Relaxed structures from a DFT study of N on O's site near the interface of amorphous HfO2 on amorphous InGaZn4O7

They can include metastable forms and reference structures, such as a clean host or a free molecule. Learned potentials proposed many of the starting structures, and made any amorphous part.

A periodic cell (Ga11Hf40In11NO156Zn44, charge +3), relaxed in HSE06:
263
Lattice="11 0 0 0 11 0 0 0 26.5684" pbc="T T T"
O 3.228 6.544 0.343
O 0.152 6.975 0.562
O 6.626 8.829 0.838
O 9.809 9.463 0.842
In 1.707 2.503 0.94
Zn 7.442 7.052 1.114
Zn 0.12 10.878 1.139
O 1.982 10.028 1.221
Zn 2.957 8.325 1.303
Zn 6.071 1.742 1.381
O 6.263 5.527 1.351
O 1.595 4.496 1.454
In 7.963 10.347 1.575
O 5.358 10.894 1.627
Zn 4.48 6.006 1.892
O 10.982 1.612 2.072
Zn 3.487 0.062 2.205
Zn 10.281 7.781 2.189
O 7.934 1.309 2.274
O 5.403 3.192 2.427
O 2.732 1.799 2.573
Zn 5.589 9.049 2.645
O 8.931 4.049 2.698
Zn 6.945 4.287 2.718
O 4.189 7.797 2.719
Ga 9.364 2.297 2.801
O 8.524 7.205 2.753
Zn 1.543 5.15 3.243
O 3.553 5.402 3.554
O 0.178 6.464 3.641
O 7.133 9.849 3.563
In 3.851 3.215 3.745
Zn 1.057 1.841 3.795
O 10.356 9.134 3.888
O 4.073 10.481 4.02
In 9.073 5.652 4.123
Zn 5.871 0.197 4.366
O 1.821 3.533 4.427
O 10.034 1.827 4.531
O 2.244 8.314 4.546
Zn 8.343 8.681 4.526
O 7.122 4.828 4.608
Ga 3.616 6.961 4.645
Zn 10.235 10.893 4.749
Ga 0.464 7.905 4.773
O 5.12 2.046 4.994
O 1.342 0.252 5.111
Ga 2.8 9.975 5.184
Zn 6.473 3.315 5.54
O 5.136 7.391 5.571
O 8.342 7.128 5.656
O 10.109 4.916 5.841
Zn 1.106 4.648 5.924
Zn 9.638 3.022 6.125
Zn 6.557 6.109 6.064
O 8.947 10.314 6.081
O 2.481 6.064 6.198
O 6.077 10.817 6.344
O 0.147 7.872 6.57
Ga 1.236 1.299 6.675
Zn 4.738 1.279 6.742
O 7.845 2.358 6.732
Zn 5.417 8.943 6.71
Ga 7.757 0.446 6.927
O 0.543 2.961 6.926
O 5.399 4.475 6.87
O 3.348 9.42 6.884
In 9.507 6.511 7.321
O 2.918 1.056 7.37
Zn 10.269 9.516 7.378
Zn 3.747 5.245 7.495
Zn 2.042 7.64 7.554
O 0.095 0.298 7.712
O 7.667 5.476 7.957
O 6.378 8.291 8.314
In 6.601 3.631 8.436
O 5.275 1.986 8.49
Ga 2.717 10.417 8.464
O 7.744 0.209 8.734
Zn 0.682 3.835 8.744
O 10.701 5.507 8.728
O 9.421 8.347 8.731
O 3.505 6.859 8.831
O 1.458 9.088 8.806
O 2.654 4.114 8.868
Zn 3.361 2.319 9.203
Zn 4.673 8.316 9.414
Ga 0.286 0.879 9.464
Zn 5.807 0.485 9.575
In 6.777 6.421 9.57
O 4.248 10.213 9.569
O 2.097 0.74 9.8
In 7.732 9.303 9.783
O 10.78 2.553 9.881
O 5.378 4.871 10
In 10.932 8.902 10.271
Zn 8.294 1.324 10.433
O 7.383 3.084 10.397
In 3.328 5.463 10.431
O 10.16 10.843 10.42
Ga 10.298 5.868 10.458
O 6.106 7.956 10.811
O 8.446 6.082 10.854
O 0.544 7.091 11.021
O 4.056 2.089 11.056
O 6.95 10.952 11.085
Zn 5.583 3.319 11.352
O 8.948 8.837 11.481
In 3.398 10.986 11.5
Zn 8.434 4.236 11.625
O 10.43 4.525 11.737
Zn 10.792 2.593 11.845
O 1.661 9.795 11.891
O 3.736 6.888 12.036
O 2.29 4.581 12.056
Zn 2.081 7.926 12.073
O 9.092 1.585 12.301
Zn 9.373 10.586 12.259
Zn 2.74 2.651 12.455
Zn 8.268 7.351 12.5
Ga 5.183 7.963 12.488
O 4.743 9.737 12.524
Zn 6.375 10.781 12.942
O 0.997 1.766 13.143
O 5.131 4.019 13.131
Zn 0.561 5.488 13.062
O 6.506 7.079 13.427
O 3.743 0.939 13.463
O 8.15 4.092 13.549
Zn 1.04 10.777 13.529
Zn 3.488 5.143 13.554
O 1.367 7.216 13.711
O 6.52 1.62 13.76
Ga 8.245 2.254 13.848
O 9.539 6.649 13.813
O 10.199 10.001 13.921
Zn 6.439 5.104 13.98
Zn 10.679 8.123 14.314
O 2.948 3.211 14.42
O 7.162 9.654 14.35
O 10.958 4.289 14.646
Hf 4.815 2.276 14.668
Zn 4.047 10.34 14.656
O 4.467 8.365 14.755
O 2.065 9.981 15.003
Hf 1.119 2.737 15.072
O 9.237 1.499 15.19
Hf 9.224 5.242 15.249
O 3.115 5.891 15.327
Hf 2.535 7.827 15.346
Hf 6.499 7.907 15.525
Hf 8.757 10.332 15.458
O 7.233 5.936 15.584
O 5.151 3.859 15.955
O 4.783 0.768 16.06
O 0.594 7.934 16.099
O 8.461 8.35 16.131
O 8.157 3.763 16.203
O 0.758 1.253 16.325
O 7.591 0.42 16.731
O 1.938 3.462 16.813
O 10.234 10.002 16.778
Hf 3.456 4.782 16.986
O 9.682 5.981 17.03
O 5.319 6.587 16.986
Hf 1.286 10.304 16.987
O 2.893 8.784 17.138
O 5.873 9.115 17.08
Hf 8.76 2.121 17.23
Hf 6.612 4.751 17.336
Hf 10.123 7.939 17.482
Hf 5.812 0.088 17.7
O 10.267 3.472 18.028
Hf 4.429 7.955 18.173
O 2.94 6.248 18.303
O 2.013 0.522 18.407
Hf 0.973 2.225 18.362
O 7.282 2.896 18.364
O 4.886 4.321 18.407
O 10.044 1.038 18.475
O 0.551 9.118 18.587
O 7.632 5.874 18.741
O 0.114 6.53 19.032
O 8.762 8.649 18.993
O 4.597 9.928 18.984
Hf 9.545 5.091 19.079
O 7.318 0.305 19.209
O 5.051 1.552 19.22
O 2.259 3.747 19.223
Hf 9.164 10.618 19.554
O 5.513 7.419 19.887
Hf 4.183 3.322 19.976
Hf 1.764 5.641 19.958
Hf 7.559 7.612 20.271
Hf 7.14 2.056 20.422
Hf 1.126 8.946 20.408
O 0.674 1.98 20.531
O 8.636 3.572 20.45
Hf 4.295 0.075 20.557
O 2.69 7.571 20.603
O 10.905 4.624 20.692
O 8.945 6.374 20.834
O 10.681 10.258 20.939
O 8.899 1.051 21.097
O 5.893 3.657 21.054
O 3.466 4.921 21.109
O 2.364 10.392 21.113
O 3.403 1.832 21.247
O 8.113 9.536 21.399
O 6.002 0.646 21.538
Hf 10.079 2.71 21.498
Hf 4.515 7.509 21.698
O 0.136 7.729 21.733
O 4.767 9.498 21.79
Hf 1.721 1.077 22.046
O 6.619 7.741 22.232
O 1.426 5.755 22.289
Hf 10.164 5.806 22.305
Hf 9.588 10.278 22.669
O 7.479 2.568 22.791
Hf 6.451 10.104 22.759
O 10.833 1.182 23.013
Hf 6.52 4.232 22.95
Hf 3 4.613 23.037
O 1.795 2.978 23.117
O 4.71 6.023 23.098
O 10.206 3.918 23.158
O 8.105 5.681 23.214
Hf 1.385 7.518 23.338
O 3.292 8.106 23.407
O 0.502 9.562 23.419
O 8.075 0.115 23.61
O 4.696 3.494 23.651
O 2.618 0.601 23.984
O 8.947 8.644 23.982
Hf 7.374 7.295 24.231
O 5.6 0.474 24.324
O 10.788 6.664 24.291
O 6.012 8.857 24.517
O 2.469 5.932 24.612
Hf 0.422 2.41 24.664
Hf 7.545 1.703 24.798
N 0.41 9.706 24.808
Hf 4.101 1.957 24.863
O 7.384 3.877 24.935
Zn 9.249 4.26 24.937
Hf 4.166 7.163 25.047
O 9.454 2.117 25.175
O 5.903 6.274 25.33
O 1.24 8.608 25.316
O 2.534 3.064 25.653
O 0.069 4.156 25.706
Hf 10.075 8.112 25.698
Hf 2.305 10.441 25.663
O 8.462 6.997 25.974
O 3.856 8.979 26.042
O 5.669 2.519 26.117
Hf 5.585 10.245 26.115
O 0.935 1.003 26.183
O 7.344 0.288 26.318
O 3.852 0.541 26.316
Zn 6.14 4.473 26.298
Hf 1.332 5.574 26.389

A periodic cell (Ga11Hf40In11NO156Zn44, charge +3), relaxed in HSE06:
263
Lattice="11 0 0 0 11 0 0 0 26.5684" pbc="T T T"
O 7.019 0.451 0.011
O 3.302 6.483 0.27
O 0.239 7.066 0.507
Zn 10.724 0.155 0.827
O 6.615 8.786 0.769
In 1.746 2.522 0.897
O 9.718 9.354 0.901
Zn 7.508 7.049 1.096
O 1.936 9.979 1.122
Zn 2.891 8.284 1.214
Zn 5.974 1.637 1.347
O 6.265 5.577 1.349
O 1.623 4.511 1.41
In 7.906 10.292 1.618
O 5.164 10.753 1.628
Zn 4.476 5.989 1.875
O 10.966 1.703 2.011
Zn 10.301 7.802 2.164
Zn 3.319 10.955 2.225
O 7.948 1.199 2.434
O 5.418 3.133 2.366
O 2.726 1.78 2.534
Zn 5.489 9.004 2.632
O 8.922 4.036 2.708
Zn 6.947 4.26 2.658
O 8.545 7.185 2.748
O 4.083 7.764 2.685
Ga 9.349 2.288 2.806
Zn 1.541 5.121 3.222
O 3.562 5.361 3.537
O 0.178 6.438 3.622
O 7.039 9.754 3.556
Zn 1.044 1.82 3.747
In 3.857 3.183 3.7
O 10.315 9.099 3.917
O 4.014 10.48 4.045
In 9.062 5.627 4.11
Zn 5.831 0.165 4.341
O 1.818 3.507 4.398
O 10.065 1.815 4.524
Zn 8.319 8.624 4.481
O 7.089 4.812 4.563
Ga 3.583 6.94 4.611
O 2.212 8.292 4.568
Zn 10.209 10.875 4.72
Ga 0.436 7.872 4.772
O 5.111 2.036 4.972
O 1.317 0.232 5.098
Ga 2.76 9.951 5.207
Zn 6.466 3.304 5.512
O 5.107 7.387 5.528
O 8.311 7.093 5.652
O 10.101 4.897 5.831
Zn 1.101 4.617 5.894
Zn 6.522 6.097 6
Zn 9.634 3 6.107
O 8.922 10.314 6.068
O 2.467 6.038 6.181
O 6.051 10.807 6.328
O 0.123 7.846 6.574
Ga 1.216 1.279 6.652
Zn 4.713 1.268 6.714
O 7.832 2.351 6.718
Zn 5.403 8.927 6.676
Ga 7.731 0.438 6.906
O 0.536 2.943 6.918
O 5.406 4.485 6.858
O 3.326 9.39 6.899
In 9.494 6.48 7.306
Zn 10.227 9.5 7.348
O 2.9 1.035 7.358
Zn 3.738 5.23 7.473
Zn 2.024 7.622 7.54
O 0.098 0.264 7.705
O 7.688 5.438 7.979
O 6.362 8.274 8.288
In 6.604 3.614 8.412
O 5.262 1.981 8.465
Ga 2.699 10.4 8.462
O 7.725 0.2 8.718
Zn 0.679 3.827 8.725
O 10.71 5.506 8.723
O 9.397 8.338 8.723
O 3.495 6.841 8.816
O 1.46 9.059 8.825
O 2.65 4.102 8.859
Zn 3.351 2.305 9.181
Ga 0.279 0.866 9.448
Zn 4.656 8.306 9.374
Zn 5.793 0.478 9.549
In 6.77 6.41 9.548
O 4.238 10.204 9.565
O 2.089 0.731 9.796
In 7.71 9.294 9.765
O 10.772 2.542 9.86
O 5.372 4.865 9.999
In 10.908 8.887 10.247
Zn 8.28 1.307 10.416
O 7.372 3.069 10.387
In 3.325 5.453 10.418
Ga 10.288 5.858 10.447
O 10.155 10.836 10.416
O 6.091 7.95 10.783
O 8.438 6.077 10.85
O 4.047 2.089 11.043
O 0.511 7.09 11.045
O 6.928 10.945 11.07
Zn 5.573 3.316 11.338
O 8.928 8.839 11.471
In 3.394 10.979 11.487
Zn 8.426 4.225 11.599
O 10.423 4.512 11.725
Zn 10.78 2.578 11.818
O 1.665 9.789 11.894
O 2.282 4.586 12.049
O 3.726 6.879 12.034
Zn 2.068 7.919 12.067
O 9.082 1.573 12.284
Zn 9.37 10.577 12.252
Zn 2.726 2.652 12.426
Ga 5.178 7.957 12.449
Zn 8.276 7.344 12.484
O 4.734 9.728 12.533
Zn 6.366 10.783 12.928
Zn 0.556 5.483 13.037
O 0.986 1.755 13.124
O 5.13 4.026 13.131
O 3.736 0.938 13.449
O 6.502 7.091 13.409
O 8.16 4.097 13.531
Zn 1.032 10.762 13.514
Zn 3.474 5.147 13.561
O 6.51 1.624 13.744
O 1.367 7.201 13.717
Ga 8.234 2.258 13.818
O 9.534 6.654 13.816
Zn 6.462 5.118 13.93
O 10.189 9.989 13.924
Zn 10.684 8.116 14.325
O 7.158 9.662 14.346
O 2.937 3.213 14.386
Hf 4.803 2.295 14.641
O 10.96 4.286 14.65
Zn 4.021 10.33 14.628
O 4.449 8.353 14.768
Hf 1.106 2.719 15.039
O 2.041 9.974 15.002
O 9.232 1.494 15.155
Hf 9.24 5.257 15.26
O 3.121 5.877 15.363
Hf 2.524 7.809 15.352
Hf 6.494 7.913 15.495
Hf 8.753 10.316 15.456
O 7.238 5.94 15.555
O 4.76 0.786 16.025
O 5.151 3.859 15.986
O 0.576 7.913 16.12
O 8.444 8.351 16.146
O 8.165 3.776 16.178
O 0.697 1.264 16.332
O 7.604 0.433 16.735
O 1.95 3.432 16.766
O 10.217 9.988 16.797
Hf 3.445 4.766 17.028
O 5.388 6.613 16.998
O 5.858 9.149 17.031
Hf 1.265 10.271 16.992
O 9.646 5.979 17.072
O 2.883 8.79 17.127
Hf 8.811 2.116 17.165
Hf 6.621 4.788 17.297
Hf 10.107 7.943 17.523
Hf 5.792 0.099 17.641
O 10.276 3.469 18.044
Hf 4.451 7.998 18.143
Hf 0.992 2.225 18.313
O 7.327 2.914 18.32
O 2.952 6.29 18.301
O 1.993 0.499 18.383
O 4.935 4.376 18.421
O 9.954 1.03 18.5
O 0.565 9.086 18.617
O 7.649 5.861 18.874
O 4.571 9.976 18.938
O 2.315 3.797 19.118
O 0.079 6.538 19.088
O 8.748 8.619 19.055
O 7.198 0.271 19.224
O 5.058 1.623 19.174
Hf 9.574 5.06 19.153
Hf 9.057 10.606 19.591
Hf 1.747 5.704 19.931
O 5.494 7.478 19.858
Hf 4.169 3.378 19.963
Hf 7.13 2.135 20.254
Hf 7.584 7.458 20.306
O 0.761 1.969 20.422
Hf 4.413 0.119 20.532
O 8.614 3.625 20.529
Hf 1.157 9.147 20.466
O 10.948 4.523 20.684
O 2.602 7.627 20.654
O 10.621 10.422 20.863
O 5.925 3.711 21.047
O 9.115 6.411 21.007
O 8.764 1.145 21.063
O 3.415 4.975 21.07
O 2.494 10.458 21.094
O 3.492 1.872 21.208
Hf 10.143 2.613 21.397
O 8.073 9.518 21.536
O 6.023 0.835 21.574
Hf 4.522 7.547 21.671
O 4.989 9.494 21.725
Hf 1.802 1.142 21.991
O 1.268 5.917 22.205
O 6.638 7.153 22.172
O 0.298 8.674 22.299
Hf 10.143 5.544 22.507
Hf 9.671 10.252 22.771
Hf 6.508 10.363 22.819
O 10.925 1.13 22.887
O 1.765 3.043 22.943
Hf 6.3 4.443 22.884
Hf 2.918 4.677 22.988
O 4.579 6.02 23.063
O 10.217 3.657 23.157
Hf 1.433 7.575 23.443
O 3.357 8.139 23.397
O 7.142 2.869 23.482
O 4.523 3.542 23.522
O 8.221 5.465 23.486
O 8.136 0.253 23.588
O 2.528 0.624 23.91
O 8.974 8.548 23.931
Hf 7.452 7.251 24.187
O 10.78 6.594 24.268
O 5.594 0.427 24.36
O 6.047 8.758 24.447
Hf 0.567 2.514 24.565
O 2.47 5.945 24.579
Hf 4.156 1.965 24.799
O 10.261 10.445 24.948
Hf 4.242 7.104 24.992
Hf 7.677 1.742 25.092
O 5.986 6.029 25.117
O 1.141 8.711 25.102
O 9.76 1.709 25.215
O 2.507 3.078 25.518
Zn 9.213 4.88 25.47
Hf 2.199 10.434 25.636
O 0.09 4.186 25.651
Hf 10.15 8.315 25.657
N 9.554 0.423 25.756
O 8.601 6.878 25.949
O 5.567 2.63 26.019
O 8.027 3.545 26.049
O 3.818 8.911 25.969
O 1.059 1.056 26.129
Hf 5.48 10.164 26.117
O 3.819 0.492 26.207
Zn 6.313 4.417 26.349
Hf 1.365 5.617 26.364

A periodic cell (Ga11Hf40In11NO156Zn44, charge +2, net moment 1 μB), relaxed in HSE06:
263
Lattice="11 0 0 0 11 0 0 0 26.5684" pbc="T T T"
O 3.18 6.48 0.399
O 0.199 6.739 0.721
O 6.612 8.853 0.777
In 1.703 2.241 0.901
O 9.802 9.316 0.935
Zn 7.39 7.059 1.085
Zn 0.138 10.714 1.106
Zn 2.887 8.311 1.198
O 1.962 9.999 1.163
Zn 5.982 1.753 1.395
O 1.627 4.25 1.512
O 6.266 5.511 1.459
In 7.937 10.349 1.485
O 5.283 10.901 1.518
Zn 4.486 6.05 1.945
O 10.984 1.482 2.017
O 7.937 1.28 2.23
Zn 3.431 10.945 2.165
Zn 10.282 7.745 2.301
O 2.737 1.711 2.579
O 5.514 3.104 2.649
Zn 5.558 9.063 2.568
O 8.98 4.003 2.725
O 4.141 7.839 2.655
Ga 9.38 2.238 2.76
Zn 7.002 4.271 2.761
O 8.498 7.153 2.761
Zn 1.53 5.084 3.225
O 7.101 9.839 3.521
O 3.526 5.391 3.571
O 0.19 6.412 3.698
Zn 1.059 1.783 3.777
In 3.828 3.165 3.752
O 10.359 9.076 3.941
O 4.069 10.447 3.999
In 9.085 5.615 4.151
Zn 5.85 0.166 4.384
O 1.82 3.475 4.441
O 10.058 1.783 4.496
Zn 8.29 8.629 4.465
O 2.247 8.277 4.589
O 7.165 4.786 4.667
Ga 3.581 6.904 4.707
Ga 0.475 7.861 4.829
Zn 10.226 10.85 4.761
O 1.352 0.216 5.117
O 5.066 1.994 5.057
Ga 2.816 9.947 5.187
Zn 6.43 3.27 5.526
O 5.126 7.352 5.583
O 8.346 7.119 5.661
Zn 1.103 4.61 5.923
O 10.109 4.887 5.872
Zn 9.629 2.984 6.105
Zn 6.561 6.08 6.078
O 8.943 10.302 6.1
O 2.473 6.027 6.222
O 6.074 10.774 6.355
O 0.155 7.846 6.62
Ga 1.241 1.273 6.67
O 7.84 2.33 6.723
Zn 5.411 8.906 6.725
Zn 4.735 1.224 6.788
Ga 7.746 0.424 6.941
O 0.536 2.929 6.922
O 5.396 4.463 6.884
O 3.354 9.421 6.902
In 9.498 6.502 7.339
O 2.907 1.049 7.408
Zn 10.248 9.498 7.402
Zn 3.746 5.22 7.523
Zn 2.025 7.621 7.602
O 0.109 0.267 7.71
O 7.665 5.472 7.978
O 6.37 8.276 8.334
In 6.606 3.622 8.437
O 5.279 1.978 8.506
Ga 2.707 10.414 8.489
O 7.724 0.199 8.748
Zn 0.67 3.838 8.73
O 10.723 5.528 8.737
O 3.505 6.859 8.837
O 9.423 8.336 8.763
O 1.464 9.082 8.843
O 2.643 4.11 8.889
Zn 3.357 2.315 9.212
Zn 4.667 8.322 9.443
Ga 0.269 0.884 9.45
Zn 5.778 0.497 9.633
In 6.772 6.425 9.59
O 4.224 10.213 9.61
O 2.073 0.748 9.828
O 10.71 2.554 9.815
In 7.737 9.304 9.802
O 5.372 4.877 10.016
In 10.958 8.926 10.328
Zn 8.292 1.322 10.434
O 7.384 3.089 10.401
O 10.131 10.858 10.403
In 3.325 5.487 10.451
Ga 10.301 5.899 10.46
O 6.1 7.969 10.831
O 8.449 6.097 10.863
O 4.09 2.068 11.048
O 0.544 7.1 11.07
O 6.944 10.955 11.102
Zn 5.588 3.328 11.366
O 8.961 8.849 11.496
In 3.337 10.97 11.539
Zn 8.44 4.245 11.622
O 10.432 4.533 11.71
Zn 10.77 2.605 11.773
O 1.6 9.79 11.925
O 3.732 6.909 12.047
O 2.307 4.595 12.057
Zn 2.073 7.942 12.171
O 9.086 1.593 12.313
Zn 9.403 10.607 12.261
Zn 2.757 2.669 12.392
Zn 8.302 7.367 12.526
Ga 5.189 7.956 12.521
O 4.723 9.73 12.569
Zn 6.368 10.798 12.949
O 1.038 1.808 12.965
Zn 0.546 5.461 13.069
O 5.139 4.018 13.158
O 6.542 7.072 13.419
O 3.743 0.93 13.466
O 8.161 4.106 13.546
Zn 3.474 5.116 13.599
Zn 1.038 10.849 13.68
O 6.533 1.632 13.782
O 9.56 6.652 13.847
O 1.396 7.124 13.78
Ga 8.262 2.275 13.874
Zn 6.465 5.12 13.948
O 10.19 9.983 13.914
Zn 10.733 8.121 14.321
O 7.148 9.647 14.33
O 2.945 3.203 14.393
O 10.918 4.254 14.618
Zn 4.067 10.268 14.61
Hf 4.802 2.255 14.671
O 4.506 8.247 14.766
O 2.172 9.735 14.883
Hf 1.115 2.674 14.956
O 9.286 1.554 15.217
Hf 9.238 5.235 15.276
O 3.112 5.771 15.408
Hf 2.579 7.727 15.424
Hf 8.742 10.357 15.415
Hf 6.501 7.895 15.536
O 0.945 0.859 15.618
O 7.231 5.924 15.583
O 4.75 0.739 16.049
O 5.091 3.799 16.04
O 0.625 7.994 16.141
O 8.466 8.365 16.105
O 8.136 3.773 16.219
O 7.516 0.5 16.587
O 10.202 10.027 16.729
O 1.822 3.28 16.783
Hf 1.286 10.26 16.844
O 9.732 6.012 17.047
O 5.407 6.655 17.039
Hf 3.359 4.622 17.062
O 5.877 9.161 17.068
O 2.907 8.807 17.177
Hf 8.684 2.124 17.265
Hf 6.576 4.792 17.348
Hf 10.092 7.999 17.462
Hf 5.813 0.127 17.669
O 1.917 0.645 18.129
O 10.246 3.524 18.062
O 2.927 6.263 18.221
Hf 4.46 8 18.196
O 10.14 1.086 18.325
O 7.272 3.026 18.404
Hf 0.923 2.292 18.485
O 4.864 4.365 18.459
O 0.437 9.267 18.607
O 7.666 5.942 18.754
O 8.739 8.716 18.904
O 7.484 0.48 19.03
O 4.68 9.973 19.016
O 2.328 3.848 19.131
Hf 9.569 5.141 19.111
O 0.15 6.671 19.114
O 5.081 1.595 19.235
Hf 9.278 10.671 19.506
Hf 1.82 5.757 19.915
O 5.527 7.447 19.902
Hf 4.18 3.33 20.033
Hf 7.608 7.632 20.188
Hf 7.206 2.131 20.405
Hf 1.134 8.972 20.375
O 0.737 2.049 20.52
O 8.671 3.695 20.464
O 2.729 7.631 20.511
Hf 4.384 0.117 20.601
O 10.98 4.672 20.685
O 8.984 1.186 20.94
O 8.997 6.447 20.859
O 2.454 10.387 20.926
O 10.883 10.518 20.896
O 5.874 3.686 21.068
O 3.37 1.813 21.237
O 3.449 5.004 21.167
O 8.3 9.619 21.215
O 6.168 0.601 21.457
Hf 10.136 2.797 21.487
Hf 4.568 7.572 21.732
O 10.951 8.122 21.883
O 4.815 9.538 21.876
Hf 1.657 0.9 22.041
O 6.734 7.867 22.135
Hf 10.206 5.875 22.331
O 1.334 6.022 22.285
Hf 6.721 9.994 22.588
Hf 9.861 10.252 22.648
O 7.498 2.619 22.729
O 10.778 1.262 22.98
O 1.597 3.071 23
Hf 6.413 4.233 22.973
Hf 2.756 4.62 23.008
O 10.136 3.999 23.161
O 5.126 6.212 23.198
O 7.995 5.627 23.268
O 1.016 9.969 23.341
O 8.187 0.152 23.436
O 3.24 7.959 23.366
Hf 1.242 7.872 23.462
O 4.499 3.622 23.637
N 8.751 8.698 23.75
O 2.672 0.797 23.862
O 10.654 6.748 24.222
Hf 7.127 7.192 24.236
O 5.599 0.748 24.4
O 6.129 9.014 24.436
Hf 7.602 1.629 24.639
Hf 0.316 2.515 24.628
O 9.578 9.345 24.6
O 2.457 5.78 24.671
Hf 4.055 2.046 24.914
Zn 9.043 4.334 24.896
O 7.147 3.759 24.972
Hf 4.021 7.095 25.102
O 9.41 2.189 25.182
Hf 2.124 10.396 25.309
O 1.145 8.528 25.425
O 2.231 3.084 25.636
O 5.791 6.386 25.597
O 10.885 4.272 25.67
O 8.405 6.91 25.904
Hf 10.185 7.824 25.933
O 3.818 8.96 25.901
O 0.793 0.811 25.971
Hf 5.495 10.307 26.017
O 3.662 0.465 26.171
O 7.28 0.365 26.274
O 5.138 2.76 26.436
Zn 5.992 4.497 26.386
Hf 1.397 5.324 26.459
